Simulation summary

[DFT (r2SCAN)] Na2TiMoO6 (R3): atomic volume = 11.3 A^3/atom
[DFT (r2SCAN)] hexagonal Ta2Be2C3 (P6_3/mmc): atomic volume = 9.4 A^3/atom
[DFT (r2SCAN)] KPt2ScS6 (C2/m): atomic volume = 25.4 A^3/atom
[DFT (r2SCAN)] tetragonal GdNiBC (P4/nmm): atomic volume = 12.3 A^3/atom